Simulation summary

formula & method & remark & rate per path of hopping on the terrace (25 °C) [s⁻¹] & rate per path of hopping on the terrace (100 °C) [s⁻¹] & rate per path of hopping on the terrace (250 °C) [s⁻¹] \\
\hline
isolated Ta adatom on Hf(0001) at an A step (square microfacet) & transition-state theory on PBEsol & the same calculation in r2SCAN+rVV10 missed its lab check on barriers; functionals disagree on its spin & 3.4e+09 & 1.1e+10 & 4.2e+10 \\